Calculated properties

| Crystal | System | Method | Remark | ΔE_B(O 1s) w.r.t. perfect bulk (initial-state approx., 1 atom, 3.4 Å from defect center) [eV] | ΔE_B(O 1s) w.r.t. perfect bulk (initial-state approx., 1 atom, 3.8 Å from defect center) [eV] | Initial-state O 1s core-level binding-energy shift relative to the perfect crystal (single atom 4.1 Å from the defect center, lower value of the 2 inequivalent sites at that distance) [eV] | Initial-state O 1s core-level binding energy shift relative to the pristine crystal for an atom 4.1 Å from the defect center (higher value of 2 inequivalent site types at that distance) [eV] | ΔE_B(O 1s) w.r.t. perfect bulk (initial-state approx., 1 atom, 4.6 Å from defect center) [eV] | ΔE_B(O 1s) w.r.t. perfect bulk (initial-state approx., 1 atom, 5.6 Å from defect center) [eV] |
|---|---|---|---|---|---|---|---|---|---|
| monoclinic hafnium oxide | Ba_Hf-S_O, net charge +2, at the O lattice position having 3 Hf atoms 2.04 to 2.14 Å away | DFT (r2SCAN) | such values missed their lab check | -0.03 | 0.70 | 0.47 | 0.60 | 0.81 | 0.97 |